According to DFT-r2SCAN, $\mathrm{Ti_{i}}$ migration in IrO$_2$ (P4$_2$/mnm) (remark: not checked against measurements; a structure wasn't relaxed in its final electronic state) has an activation energy for migration in the [001] direction of 0.08 eV, an activation energy for migration in three dimensions of 1.58 eV and a formation energy of the highest transition state for Ti migration, referenced to bulk Ti of -2.08 eV.
According to DFT-r2SCAN, diffusion of the pair of substitutional Mo and a vacancy on Al sites along the (211) twin boundary in θ-CuAl2 (remark: not checked against measurements; a lower path may exist) has an energy barrier to migration along [01$\bar{1}$] of 1.50 eV, a migration energy barrier for the in-plane direction perpendicular to [01$\bar{1}$] of 1.50 eV, an excess migration barrier over bulk for the easiest direction of 0.03 eV and a migration barrier in the easiest direction minus the bulk's, plus the segregation energy of -0.67 eV.
According to DFT-r2SCAN, $\mathrm{Pd_{i}}$ migration in CoSi$_2$ (Fm$\bar{3}$m) (remark: not checked against measurements; a structure wasn't relaxed in its final electronic state) has an activation energy for migration in three dimensions of 2.89 eV, a formation energy of the highest transition state for Pd migration, referenced to bulk Pd of 2.80 eV, a relative energy of the true interstitial configuration, referenced to the most stable configuration with the atom on a host site of 0.62 eV and an interstitial migration energy E$_m$ along a path that never takes a substitutional site of 4.06 eV.
At the RPBE level, diffusion of the pair of substitutional Al and a vacancy on Si sites along the (113) twin boundary in C54 TiSi2 (with a the shortest axis and c the longest) (remark: not checked against measurements; may depend on the cell's width) shows an energy barrier to migration along [1$\bar{1}$0] of 1.21 eV, a migration energy barrier for the in-plane direction perpendicular to [1$\bar{1}$0] of 2.16 eV, an excess migration barrier over bulk for the easiest direction of 0.50 eV and a migration barrier in the easiest direction minus the bulk's, plus the segregation energy of -1.79 eV.